With HISS, we obtain for substitutional N at the O site in amorphous InGaZnO₄ quenched at 3 K/ps (O site, original bond lengths Ga–O 1.85 Å, Zn–O 1.97 and 2.14 Å, In–O 2.21 Å) (remark: a learned potential made the glass; not checked against measurements, and a related check on crystals missed; a single hole may be bound too weakly; one site in one model; includes a lasting rearrangement of the glass) an effective electron correlation energy (U) of 0.41 eV. With hybrid DFT (HSE06), we obtain for N on O's site in amorphous In-Ga-Zn oxide (In:Ga:Zn = 3:1:1) (at an O site originally bonded to In at 2.06 Å, In at 2.06 Å, In at 2.17 Å) (remark: a learned potential made the glass; not checked against measurements, and a related check on crystals missed; a single hole may be bound too weakly; one site in one model) an effective electron correlation energy (U) of 0.10 eV. With DFT (r2SCAN), we obtain for H_i near the Al₂O₃/4H-SiC(0001) interface (2.5 Å into the 4H-SiC from interface 1, the Si face, (0001), of 4H-SiC against Al2O3, bonded to 1 C + 1 Si at charge +1, bonded to 3 Si at charge -1) (remark: one site in one model; its depth differs with its charge; the same calculation in HSE06 missed its lab check) a U_eff (q = 0) of -1.43 eV. Calculations on amorphous In-Zn-O (In:Zn = 1:5) containing one interstitial O₂ molecule (at a site beside a void where it rests at charge 0 as a triplet O2 molecule, with O bonded to In at 2.62 Å, and O bonded to Zn at 2.44 Å) with HISS (remark: a learned potential made the glass; not checked against measurements, and a related check on crystals missed; one site in one model; includes a lasting rearrangement of the glass) yield an effective electron correlation energy (U) of 1.08 eV.